DFT results

When CeIrAl (Pnma, No. 62) is calculated with DFT (r2SCAN), the 3p orbital population per Al atom (occupied states) is 1.9 and the mean energy of the filled aluminum 3p states measured from the Fermi level is -3.00 eV. We ran r²SCAN+rVV10 on FrInBr3 (P-3, No. 147) and found that its 5s orbital population per In atom (occupied states) is 1.1, its indium 5s band centre (filled states only, valence band top at zero) is -4.46 eV, its 5p orbital population per In atom (occupied states) is 1.5, its 4p orbital population per Br atom (occupied states) is 5.5 and its bromine 4p band centre (filled states only, valence band top at zero) is -1.36 eV. When Ba2Rh2Ga3 (C2/m, No. 12) is calculated with DFT (r2SCAN), the 5p orbital population per Ba atom (occupied states) is 5.9, the mean energy of the filled barium 5p states measured from the Fermi level is -13.92 eV, the 4d orbital population per Rh atom (occupied states) is 8.6, the mean energy of the filled rhodium 4d states measured from the Fermi level is -2.29 eV, the 4s orbital population per Ga atom (occupied states) is 1.3 and the mean energy of the filled gallium 4s states measured from the Fermi level is -6.46 eV. We ran DFT (r2SCAN) on Li4Hg (I4/m, No. 87) and found that its 5d orbital population per Hg atom (occupied states) is 10 and its mean energy of the filled mercury 5d states measured from the Fermi level is -7.50 eV. When RhPtGaAl (P4mm, No. 99) is calculated with DFT (r2SCAN), the 4p orbital population per Ga atom (occupied states) is 2.1, the mean energy of the filled gallium 4p states measured from the Fermi level is -5.13 eV, the 3p orbital population per Al atom (occupied states) is 2.1 and the mean energy of the filled aluminum 3p states measured from the Fermi level is -5.14 eV. We ran DFT (r2SCAN) on Sr2AgSn3 (Pmm2, No. 25) and found that its 4d orbital population per Ag atom (occupied states) is 9.8, its mean energy of the filled silver 4d states measured from the Fermi level is -5.15 eV, its 5s orbital population per Sn atom (occupied states) is 1.5, its mean energy of the filled tin 5s states measured from the Fermi level is -7.58 eV, its 5p orbital population per Sn atom (occupied states) is 3.4 and its mean energy of the filled tin 5p states measured from the Fermi level is -2.33 eV. When NaFe3(SO4)2(OH)6 (C2, No. 5) is calculated with r²SCAN+U, the 2p orbital population per O atom (occupied states) is 5.0 and the oxygen 2p band centre (filled states only, valence band top at zero) is -3.37 eV. When Rb2LiGdBr6 (Fm-3m, No. 225) is calculated with r²SCAN+rVV10, the 4p orbital population per Rb atom (occupied states) is 6.0, the rubidium 4p band centre (filled states only, valence band top at zero) is -9.46 eV, the 5d orbital population per Gd atom (occupied states) is 1.8, the 4f orbital population per Gd atom (occupied states) is 7.1, the gadolinium 4f band centre (filled states only, valence band top at zero) is -3.63 eV and the 4p orbital population per Br atom (occupied states) is 5.6. We ran r²SCAN+rVV10 on Tl3Pu2TiTe6 (C2/m) and found that its 3d orbital population per Ti atom (occupied states) is 2.7, its titanium 3d band centre (filled states only, valence band top at zero) is -1.84 eV, its 5s orbital population per Te atom (occupied states) is 1.7, its tellurium 5s band centre (filled states only, valence band top at zero) is -11.09 eV, its 5p orbital population per Te atom (occupied states) is 4.4 and its tellurium 5p band centre (filled states only, valence band top at zero) is -2.60 eV. When Ca2CuO2Cl (R-3m, No. 166) is calculated with DFT (r2SCAN), the 3d orbital population per Cu atom (occupied states) is 9.6, the copper 3d band centre (filled states only, valence band top at zero) is -0.98 eV, the 2p orbital population per O atom (occupied states) is 5.3, the oxygen 2p band centre (filled states only, valence band top at zero) is -2.82 eV, the 3p orbital population per Cl atom (occupied states) is 5.8 and the chlorine 3p band centre (filled states only, valence band top at zero) is -4.08 eV. When MnPd3O6 (Cmmm, No. 65) is calculated with r²SCAN+U, the 3d orbital population per Mn atom (occupied states) is 5.1, the manganese 3d band centre (filled states only, valence band top at zero) is -2.93 eV, the 4d orbital population per Pd atom (occupied states) is 8.1, the palladium 4d band centre (filled states only, valence band top at zero) is -3.91 eV, the 2p orbital population per O atom (occupied states) is 4.9 and the oxygen 2p band centre (filled states only, valence band top at zero) is -4.44 eV. We ran DFT (r2SCAN) on Sc4NiGe3 (Pmm2, No. 25) and found that its 4p orbital population per Ge atom (occupied states) is 3.2 and its mean energy of the filled germanium 4p states measured from the Fermi level is -2.92 eV. We ran r²SCAN+rVV10 on CsCe2Te6 (Amm2, No. 38) and found that its 5p orbital population per Cs atom (occupied states) is 6.0, its mean energy of the filled cesium 5p states measured from the Fermi level is -8.91 eV, its 5d orbital population per Ce atom (occupied states) is 2.2, its 4f orbital population per Ce atom (occupied states) is 1.1, its mean energy of the filled cerium 4f states measured from the Fermi level is -0.78 eV and its 5s orbital population per Te atom (occupied states) is 1.8. We ran DFT (r2SCAN) on Pa2AmO6 (P-3m1, No. 164) and found that its 5f orbital population per Am atom (occupied states) is 6.4, its mean energy of the filled americium 5f states measured from the Fermi level is -1.17 eV, its 2p orbital population per O atom (occupied states) is 4.6 and its mean energy of the filled oxygen 2p states measured from the Fermi level is -5.56 eV. When La3CoNi (C2/m) is calculated with DFT (r2SCAN), the 5d orbital population per La atom (occupied states) is 2.4, the mean energy of the filled lanthanum 5d states measured from the Fermi level is -1.63 eV, the 4f orbital population per La atom (occupied states) is 0.2, the mean energy of the filled lanthanum 4f states measured from the Fermi level is -1.32 eV, the 3d orbital population per Co atom (occupied states) is 7.9 and the mean energy of the filled cobalt 3d states measured from the Fermi level is -1.44 eV. When CH3Br (Cmc21, No. 36) is calculated with r²SCAN+rVV10, the 2p orbital population per C atom (occupied states) is 3.3, the carbon 2p band centre (filled states only, valence band top at zero) is -4.28 eV, the 1s orbital population per H atom (occupied states) is 0.7, the hydrogen 1s band centre (filled states only, valence band top at zero) is -5.67 eV, the 4p orbital population per Br atom (occupied states) is 5.2 and the bromine 4p band centre (filled states only, valence band top at zero) is -1.21 eV. When RbSrMnCl5 (C2/c, No. 15) is calculated with r²SCAN+U+rVV10, the 4p orbital population per Rb atom (occupied states) is 6.0, the rubidium 4p band centre (filled states only, valence band top at zero) is -8.81 eV, the 3d orbital population per Mn atom (occupied states) is 5.2, the manganese 3d band centre (filled states only, valence band top at zero) is -2.32 eV, the 3p orbital population per Cl atom (occupied states) is 5.7 and the chlorine 3p band centre (filled states only, valence band top at zero) is -1.57 eV. When LaNi6Ga4 (P-6m2, No. 187) is calculated with DFT (r2SCAN), the 5d orbital population per La atom (occupied states) is 2.4, the mean energy of the filled lanthanum 5d states measured from the Fermi level is -2.80 eV, the 4f orbital population per La atom (occupied states) is 0.2, the mean energy of the filled lanthanum 4f states measured from the Fermi level is -1.80 eV, the 3d orbital population per Ni atom (occupied states) is 8.9 and the mean energy of the filled nickel 3d states measured from the Fermi level is -1.87 eV. We ran r²SCAN+rVV10 on Sn2Bi2Po5 (P-3m1, No. 164) and found that its 6p orbital population per Bi atom (occupied states) is 2.8, its mean energy of the filled bismuth 6p states measured from the Fermi level is -3.41 eV, its 6p orbital population per Po atom (occupied states) is 4.2 and its mean energy of the filled polonium 6p states measured from the Fermi level is -2.66 eV. We ran DFT (r2SCAN) on SrZn2Al3 (P6/mmm, No. 191) and found that its 3d orbital population per Zn atom (occupied states) is 9.9, its mean energy of the filled zinc 3d states measured from the Fermi level is -8.02 eV, its 3p orbital population per Al atom (occupied states) is 2.8 and its mean energy of the filled aluminum 3p states measured from the Fermi level is -3.41 eV. When Tl4Y3PuSe8 (R-3m, No. 166) is calculated with r²SCAN+rVV10, the 6s orbital population per Tl atom (occupied states) is 1.9, the thallium 6s band centre (filled states only, valence band top at zero) is -4.80 eV, the 6p orbital population per Tl atom (occupied states) is 0.9, the 4d orbital population per Y atom (occupied states) is 1.7, the 6d orbital population per Pu atom (occupied states) is 2.1 and the 5f orbital population per Pu atom (occupied states) is 5.3. When BaMnAgAs2 (I-4m2, No. 119) is calculated with DFT (r2SCAN), the 5p orbital population per Ba atom (occupied states) is 6.0, the mean energy of the filled barium 5p states measured from the Fermi level is -13.79 eV, the 3d orbital population per Mn atom (occupied states) is 5.5, the mean energy of the filled manganese 3d states measured from the Fermi level is -3.27 eV, the 4d orbital population per Ag atom (occupied states) is 9.8 and the mean energy of the filled silver 4d states measured from the Fermi level is -4.97 eV. When Ti2Fe2IrPdAl2 (P-4m2, No. 115) is calculated with DFT (r2SCAN), the 4d orbital population per Pd atom (occupied states) is 9.2, the mean energy of the filled palladium 4d states measured from the Fermi level is -4.49 eV, the 3p orbital population per Al atom (occupied states) is 2.5 and the mean energy of the filled aluminum 3p states measured from the Fermi level is -3.58 eV. When Ni21Ge2B6 (Fm-3m, No. 225) is calculated with DFT (r2SCAN), the 2p orbital population per B atom (occupied states) is 2.8 and the mean energy of the filled boron 2p states measured from the Fermi level is -4.90 eV. We ran r²SCAN+rVV10 on Tl3Y2PuTe6 (C2/m, No. 12) and found that its 6s orbital population per Tl atom (occupied states) is 1.9, its thallium 6s band centre (filled states only, valence band top at zero) is -5.07 eV, its 6p orbital population per Tl atom (occupied states) is 1.0, its 4d orbital population per Y atom (occupied states) is 1.8, its 6d orbital population per Pu atom (occupied states) is 2.1 and its 5f orbital population per Pu atom (occupied states) is 5.4. We ran DFT (r2SCAN) on copper(II) orthoarsenate (Cu3(AsO4)2) (P-1, No. 2) and found that its 3d orbital population per Cu atom (occupied states) is 9.2, its copper 3d band centre (filled states only, valence band top at zero) is -1.92 eV, its 4s orbital population per As atom (occupied states) is 0.5, its arsenic 4s band centre (filled states only, valence band top at zero) is -9.46 eV, its 4p orbital population per As atom (occupied states) is 1.2 and its arsenic 4p band centre (filled states only, valence band top at zero) is -5.60 eV. When Y3Rh4Ge4 (Immm) is calculated with DFT (r2SCAN), the 4d orbital population per Y atom (occupied states) is 2.1, the mean energy of the filled yttrium 4d states measured from the Fermi level is -2.60 eV, the 4d orbital population per Rh atom (occupied states) is 8.4, the mean energy of the filled rhodium 4d states measured from the Fermi level is -2.51 eV, the 4s orbital population per Ge atom (occupied states) is 1.3 and the mean energy of the filled germanium 4s states measured from the Fermi level is -9.10 eV. We ran DFT (r2SCAN) on La3Pt13B2 (P6/mmm, No. 191) and found that its 5d orbital population per La atom (occupied states) is 2.0, its mean energy of the filled lanthanum 5d states measured from the Fermi level is -3.50 eV, its 4f orbital population per La atom (occupied states) is 0.2, its mean energy of the filled lanthanum 4f states measured from the Fermi level is -2.44 eV, its 5d orbital population per Pt atom (occupied states) is 8.9 and its mean energy of the filled platinum 5d states measured from the Fermi level is -3.47 eV. We ran DFT (r2SCAN) on Ni2IrSn4 (R-3m, No. 166) and found that its 5p orbital population per Sn atom (occupied states) is 2.6 and its mean energy of the filled tin 5p states measured from the Fermi level is -3.66 eV. When Ca7H12Cl2 (P-6, No. 174) is calculated with DFT (r2SCAN), the 1s orbital population per H atom (occupied states) is 1.6, the hydrogen 1s band centre (filled states only, valence band top at zero) is -1.26 eV, the 3p orbital population per Cl atom (occupied states) is 5.8 and the chlorine 3p band centre (filled states only, valence band top at zero) is -3.54 eV. When Cu2ZrTe2Se (C2/m, No. 12) is calculated with DFT (r2SCAN), the 3d orbital population per Cu atom (occupied states) is 9.8, the mean energy of the filled copper 3d states measured from the Fermi level is -2.93 eV, the 4d orbital population per Zr atom (occupied states) is 2.9, the mean energy of the filled zirconium 4d states measured from the Fermi level is -3.17 eV, the 5s orbital population per Te atom (occupied states) is 1.8 and the mean energy of the filled tellurium 5s states measured from the Fermi level is -11.81 eV. We ran DFT (r2SCAN) on HfNbMo2 (P4/mmm) and found that its 5d orbital population per Hf atom (occupied states) is 3.0, its mean energy of the filled hafnium 5d states measured from the Fermi level is -1.72 eV, its 4d orbital population per Nb atom (occupied states) is 4.2, its mean energy of the filled niobium 4d states measured from the Fermi level is -2.00 eV, its 4d orbital population per Mo atom (occupied states) is 5.3 and its mean energy of the filled molybdenum 4d states measured from the Fermi level is -1.73 eV.